First-principles data

formula  system  method  remark  trap energy ET − EV for the 0/-1 transition, with EV of 4H-SiC [eV]
near-interface C dangling bond backed by three Si, SiO2 on the polar faces of 4H-SiC, model 2  at a depth of 1.0 Å in 4H-SiC, measured from interface 2 between its C face (000-1) and SiO2  HISS  one site in one model; the same calculation in HSE06 failed its lab check  1.99